Calculated properties

amorphous SiO2 film surface with an areal OH density of 4.1/nm², tricarbonyl(cycloheptatriene)molybdenum adsorbed on a full inhibitor layer of trimethoxy(propyl)silane (bound by Si(nPr)(OMe)3 + H* → SiC5H13O2* + CH4O; 2.8 per nm²), less one molecule per cell,, 1.45 nm² cell by ωB97M-V//r²SCAN+rVV10 (remark: not checked against measurements; one patch of a glass that a learned potential made; the slab has a lower form) -> molecular adsorption energy (negative if bound) -1.03 eV